Simulation summary

HSE06 predicts that Br6 Cs1 Np1 V1 (P312, trigonal) has a computed least direct gap of 3.79 eV. r²SCAN+U gives Sr3TiV2O9 (C2) a formation energy of -3.12 eV/atom. r²SCAN+U+rVV10 predicts that Br8 K2 V3 (C2/m, monoclinic) has a nearest neighbours (V–Br) of 2.63 Å and a nearest neighbours (K–Br) of 3.17 Å. r²SCAN gives Mg4 Pt1 Rh1 (C2/m, monoclinic) an electrons per atom (filled shells, Rh 4d) of 8.9, a band centre from the Fermi level (filled shells, Rh 4d) of -2.26 eV, an electrons per atom (filled shells, Pt 5d) of 9.5 and a band centre from the Fermi level (filled shells, Pt 5d) of -3.49 eV.